Simulation summary

| formula | symmetry | theory | remark | formation energy from the elements [eV atom⁻¹] |
|---|---|---|---|---|
| Sc3GeO | Pm-3m, #221 | DFT-PBEsol | - | -1.6 |
| SrSnN2O8 | C2/m, #12 | SevenNet-l3i5 (machine-learned potential) | - | -0.9 |
| ordered Sn0.25Ge0.625Si0.125 | R3m, #160 | DFT-PBEsol | - | 0.1 |
| ZrSn2Se4Te2 | P3m1, #156 | optB88-vdW | - | -0.6 |
| TiNbP2 | R3m, #160 | optPBE-vdW | - | -1.0 |
| ScNbS4 | P2/c, #13 | MACE-MPA-0+D3(BJ) (machine-learned potential) | - | -1.3 |
| NbSb2 (niobium diantimonide) | Immm, #71 | DFT (LDA) | doubtful: it includes the strain energy of another functional's geometry | 0.4 |
| MgRhCuGa | F-43m, #216 | hybrid DFT (HSE06) | - | -0.5 |
| Ti5Cu3 | P-4m2 | DFT-PBEsol | - | 0.0 |
| LaNbS4 | I41/a, #88 | DFT (r2SCAN) | - | -1.6 |
| Ag2CdGeTe4 | I-4 | hybrid DFT (HSE06) | - | -0.3 |
| LaInO3 (lanthanum indate) | P21/m, #11 | MS1 | doubtful: it includes the strain energy of another functional's geometry | -2.6 |